Calculated properties

r2SCAN+rVV10 gives the reaction Si-C + HCl → Si-Cl + H-C of one molecule with one Si-C bond in amorphous hydrogenated silicon carbide (a-SiC:H) containing 42 at.% hydrogen (Si$_{40}$C$_{44}$H$_{60}$ model) (at one 1.9 Å bond picked for a low transition state, with the attacked Si bonded to 4 C, and the leaving C to 4 Si at angles of 84°, 104° and 136° to the bond, with the molecule beside it, before it reacts) (remark: the glass is a bond-switching model) a distance between the attacked Si and the leaving C of 1.90 Å, a distance between the attacked Si and the Cl of the molecule of 3.63 Å, a distance between the Cl of the molecule and the transferred H of 1.36 Å and a distance between the leaving C and the transferred H of 3.17 Å.
r2SCAN+rVV10 gives the reaction Si-C + CH3OH → Si-OCH3 + H-C of one molecule with one Si-C bond in amorphous SiOCN with 11 at.% H (Si$_{40}$O$_{40}$N$_{18}$C$_{10}$H$_{14}$ model) (at one 1.88 Å bond picked as typical, with the attacked Si bonded to 2 O, 1 N and 1 C, and the leaving C to 2 H and 2 Si at angles of 106°, 106° and 129° to the bond, with the molecule beside it, before it reacts) (remark: the glass is a bond-switching model) a distance between the attacked Si and the leaving C of 1.89 Å, a distance between the attacked Si and the O of the molecule of 5.07 Å, a distance between the O of the molecule and the transferred H of 0.97 Å and a distance between the leaving C and the transferred H of 5.69 Å.